Computed values

Task: estimate the r2SCAN+U result for Sr4FeRh2O9 [P321].
Answer: calculated band gap Eg 0.35 eV